crystal	space group	system	method	remark	result
CoSi	P213	interstitial F, most stable site, F next to 2 Si and 2 Co	r²SCAN	-	F vibrational energy ħω (lowest of three modes, frozen host lattice) 32 meV; ħω_2 of F in the frozen host (ω1 ≤ ω2 ≤ ω3) 53 meV; energy of the highest of the three local vibrational modes of F in a frozen host lattice 64 meV
interstitial nitrogen in an m-ZrO2(010) stack contacted on both sides by TiN(001) electrodes, with an O excess of 5.5 nm⁻²	-	0.7 Å from the outermost atomic plane of the electrode at interface 1, 9.2×10¹³ cm⁻²	PBEsol	one site in one model	number of electrons the electrode gains from the defect, from Bader analysis -0.88; Bader effective charge of the N atom (negative = electrons gained) -0.92 e
gas-phase HCl activation by PtCl2(CO)2 through oxidative addition to yield PtHCl3(CO)2	-	-	ωB97X-D3(BJ)	-	entropy change of the reaction at 298 K and 1 bar -133.9 J/(mol K); ZPE correction to ΔH_rxn 7.8 kJ mol⁻¹
N at the coincidence interface of Cu(111) with bcc Ta(110)	-	one solute atom per 0.78 nm², matched at 14:10 surface cells, rotated by 10.2°, Ta strained by 3.1% and -2.7%	RPBE	the same calculation in r2SCAN missed its lab check; an idealized interface, with no sites tried inside the Ta; the conductor would break within itself first	free-surface minus interface segregation energy per solute atom (Rice-Wang, negative = embrittling), with the solute on the Ta fracture surface -0.70 eV
PtAl2	Fm-3m	0.2 at.% excess Pt	PBEsol + dilute-defect thermodynamics	the same calculation in r2SCAN missed its lab check on diffusion in compounds; a lower path may exist	Q_eff (E_f + Em) for diffusion via Pt vacancies at 300 °C 4.66 eV; Q_eff (300 °C, Al antisite-vacancy pair, formation + migration) 5.82 eV; Q_eff (300 °C, Pt antisite-vacancy pair, formation + migration) 4.95 eV
fluorinated (111) surface of cubic bixbyite In2O3 with 3.4 bridging F atoms per nm²	-	surface In atom (bonded to 5 O and F; 1.3 Å below the surface's top heavy atom; one of 3 alike)	r2SCAN ΔSCF on r2SCAN+rVV10 geometries	its lab check passed, but had no case like this	ΔBE(In 3d5/2) vs. the substrate peak 0.29 eV; initial-state In 3d5/2 chemical shift referenced to the substrate signal 0.13 eV; screening component of the substrate-referenced indium 3d5/2 binding-energy shift 0.16 eV
strained Si(001)-2x1:H (+3.0% in-plane, negative for compression)	-	neutral C atom on Si's site, surface supercell of 2.51 nm²	r2SCAN+rVV10	-	average C–host bond length for C in the sixth atomic layer 2.04 angstrom; mean length of the C atom's bonds to the host (in the ninth atomic layer) 2.04 Å
amorphous In-Zn oxide (In:Zn = 1:3)	-	Zn atom (bonded to 4 O; 3.89 Å from the defect) at an O vacancy holding two H (charge +2; as one H on metal and a hydroxyl; the missing O was bonded to 2 In and 2 Zn; nearest metals Zn at 1.8 Å, Zn at 2.3 Å, In at 2.5 Å, In at 2.6 Å and Zn at 2.8 Å)	HSE06 on r2SCAN geometries	such values missed their lab check; a learned potential made the glass	zinc-67 quadrupolar coupling C_Q 16.8 MHz
monoclinic tantalum(V) fluoride	C2/m, monoclinic	-	RPBE//rev-vdW-DF2	not checked against measurements; has imaginary modes	harmonic formation free energy at 200 °C relative to solid Ta and gaseous F2 at 1 bar -2.809 eV per atom; harmonic formation free energy at 300 °C relative to solid Ta and gaseous F2 at 1 bar -2.746 eV per atom; harmonic formation free energy at 400 °C relative to solid Ta and gaseous F2 at 1 bar -2.683 eV per atom
monoclinic indium gallium zinc oxide	P2/m, monoclinic	substitutional P on the O site, ordered-cation cell, O site, neighbours 3 In + 1 Zn, d_avg = 2.12 Å, M = 0 μB (q = +7), M = 1 μB (q = +6), metastable at q = +6	HSE06	it has rearranged away from the named sites; one charge is never the lowest (negative U); an unsure charge correction; from an extrapolated curve; such values missed their lab check	Franck–Condon shift dFC in charge state +6, from the geometry of charge state +7 1.04 eV; SHR in charge state +6, from the geometry of charge state +7 53
polar Pca2₁ phase of HfO2 with 6.25 cat.% Y and compensating vacancies on 1.56% of O sites	-	at zero stress, single quasirandom Hf30Y2O63 supercell without domain walls, tensor axes: 1 long axis, 3 along P (P = 0 in fluorite)	LDA	not checked against measurements	piezoelectric coefficient e33 -1.40 C/m²; piezoelectric coefficient e31 -1.02 C/m²; piezoelectric coefficient e32 -1.31 C/m²; piezoelectric coefficient e15 -0.11 C/m²; piezoelectric coefficient e24 0.68 C/m²
amorphous In-Ga-Zn-O (In:Ga:Zn = 4:2:3)	-	In atom (bonded to 5 O; 3.12 Å from the defect) at interstitial H (charge +1; as a hydroxyl; nearest metals Zn at 2.3 Å, In at 2.4 Å, Ga at 2.5 Å, Zn at 2.7 Å and In at 3.0 Å)	r²SCAN	not checked against measurements; a learned potential made the glass; includes a lasting rearrangement of the glass; without the cell's charged background, about 0.2 eV higher per unit of positive charge; with the core hole its sign may differ	initial-state chemical shift of the In 1s binding energy from its mean in the defect-free film -0.16 eV; defect-induced initial-state shift in the In 1s binding energy of the same atom -0.05 eV
surface reaction Pt(CH3)2(a) → Pt(CH3)(a) + CH3(a) over Si-terminated PtSi(011) (axes b < a < c)	-	-	rev-vdW-DF2	the barrier may be too low, as DFT didn't follow the whole path; an earlier saddle may be higher	Pt–C distance in the transition state, breaking bond 3.02 angstrom; magnitude of the imaginary frequency at the transition state in the rigid-slab approximation 22 cm⁻¹; net Bader charge on the adsorbate in the activated complex -1.31 e; zero-point energy correction to the forward activation energy -0.03 eV
the reaction Rh(acac)(CO)2(g) + 6 HCOOH(g) → Rh(s) + 13 CO(g) + 13/2 H2(g) + 3 H2O(g)	-	acac: acetylacetonate	RPBE//rev-vdW-DF2	this method missed its lab check, putting depositions too far uphill	electronic energy of reaction 12.12 eV; Gibbs free energy change at 200 °C for gaseous reactants and products each at 1 bar -0.41 eV; Gibbs free energy change at 300 °C for gaseous reactants and products each at 1 bar -2.59 eV; Gibbs free energy change at 400 °C for gaseous reactants and products each at 1 bar -4.77 eV
low-density amorphous SiO2	-	one CH4 molecule, most stable location in one simulation box, center-to-nearest-atom distance in undisturbed glass: 3.2 Å, shortest contact: H···O 2.68 Å	r2SCAN on r2SCAN+rVV10 geometries	not checked against measurements; the glass is a bond-switching model	incorporation energy E_inc (free-gas reference, negative means bound) -0.07 eV
reaction Al(CH3CH(CH2)CH3)3* + Co(tmeda)Cl2* → Al(CH3CH(CH2)CH3)3Cl* + Co(tmeda)Cl* on Al/Co-terminated CoAl(110)	-	tmeda: tetramethylethylenediamine	harmonic transition-state theory on optB88-vdW//rev-vdW-DF2	the same calculation in rev-vdW-DF2 missed its lab check on barriers; only an estimate, as no saddle converged	200 °C forward rate constant per site at unit coverages, log10(k/s⁻¹) 8.3; 300 °C forward rate constant per site at unit coverages, log10(k/s⁻¹) 8.4; 400 °C forward rate constant per site at unit coverages, log10(k/s⁻¹) 8.5; 300 °C reverse rate constant per site at unit coverages, log10(k/s⁻¹) 3.6
gaseous Mo(EtCp)	-	name: (ethylcyclopentadienyl)molybdenum	B2GP-PLYP-D3(BJ)//ωB97X-D3(BJ)	-	electronic energy difference, doublet minus sextet 0.10 eV; electronic energy difference E(quartet) − E(sextet) 0.10 eV
amorphous Al2O3 with 7.2 F per nm²	-	surface Al atom (bonded to F and 3 O, and to O of the adsorbate; 1.5 Å below the adsorbate-free surface's top heavy atom) beside intact adsorbed acetylacetone (enol), coverage 0.90 per nm²	HSE06 ΔSCF on r2SCAN+rVV10 geometries	its lab check passed, but had no case like this; one small patch, and a learned potential made the glass; the surface is metastable, as it has a lower form	ΔBE(Al 2p3/2) vs. the substrate peak 0.51 eV
*MoOCl3 + *Si → *MoOCl2 + *SiCl on Mo(110)	-	-	RPBE//rev-vdW-DF2	this method puts whole depositions too far uphill	energy of reaction with all species adsorbed separately -0.07 eV
Ru(0001) (clean surface)	-	O atom (in CO; bonded to C; one of 2 alike) of reacted Cr(CO)6 (split into C4CrO4 (on Ru) and 2 × CO (on Ru)), areal coverage of 0.99 per square nanometer	r2SCAN ΔSCF on r2SCAN+rVV10 geometries	its lab check passed, but had no case like this; other products may be lower	O 1s core-level binding energy relative to EF (calibrated against one experimental peak) 530.26 eV
cubic yttrium(III) oxide	-	Ti–vacancy pair moving on the Y sublattice, path: the lowest for long-range travel, charge -2	HSE06	a rival form or path lies close; not checked against measurements	activation volume for migration (positive when the barrier increases with pressure) 5.3 Å^3; strain derivative of the migration barrier for biaxial strain in the (001) plane (tensile positive), minimum over orientations -243 meV/%; highest slope of migration energy vs. tensile biaxial strain in the (001) plane among hop orientations 120 meV/%; (∂Em/∂ε)_min over orientations, uniaxial stress along [110], tension positive -161 meV/%; max. dE_m/dε over orientations (uniaxial stress ∥ [110], tensile ε > 0) 67 meV/%
hydroxylated monoclinic ZrO2(-111), with 4.5 bridging OH per nm²	-	band of the rock of CH3 bonded to Si (the highest in wavenumber of 3 such; 3 modes per cell) at the reacting site after the step O-H* + SiMe3(NMe2) → O-SiMe3* + HNMe2, 1.3 nm² cell	r2SCAN+rVV10	not checked against measurements; the product may have lower forms	out-of-plane IR intensity per cell 1.5 km/mol
free-standing (100) slab of antipolar orthorhombic (Pbca) HfO2 with 6 cation layers	-	orientation referred to a 10.0 Å × 5.2 Å × 5.0 Å cell, in-plane strain εxx = εyy = -3%, uncovered faces	r2SCAN+rVV10	not checked against measurements; it may have no barrier to the lower form; only metastable	⟨dM–O⟩ for surface μ_2-O 2.01 angstrom; average Bader charge of surface O_2c -1.27 e; ⟨dM–O⟩ for surface μ_3-O 2.06 angstrom; average Bader charge of surface O_3c -1.30 e; ⟨dM–O⟩ for surface μ_4-O 2.18 angstrom; average Bader charge of surface O_4c -1.33 e
clean Si(001)-(2×1) surface	-	reaction Si3H8(g) → SiH(SiH3)2* + H* (dissociative adsorption; SiH(SiH3)2 goes to the Ge atom and H to the Si atom) at neighbouring atoms of two dimers in one row (bare Si and bare Ge), surface supercell of 2.36 nm²	transition-state theory on rev-vdW-DF2//r2SCAN+rVV10	r2SCAN+rVV10 missed its lab check on barriers; a state with two lone dangling bonds may have a lower, spin-polarized form	base-10 logarithm of the rate constant (s⁻¹) at 800 °C, with the adsorbed state as the initial state 10.3; base-10 logarithm of the rate constant (s⁻¹) at 1000 °C, with the adsorbed state as the initial state 10.6